HfY3Sb4 [P2/c] was studied in r2SCAN+rVV10, where its band centre from the Fermi level (filled shells, Sb 5p) equals -3.01 eV. Ir2Sr2Ge [C2/c] was studied in DFT (r2SCAN), where its resistivity times mean free path along worst axis equals 142 ×10⁻¹⁶ Ω m². Within DFT (r2SCAN), CrMo2Si [P42/mmc] is found to have a volume of 13.9 Å³/atom. Within r2SCAN+rVV10, C10H10N4 [P-1] is found to have a bulk modulus of 14 GPa.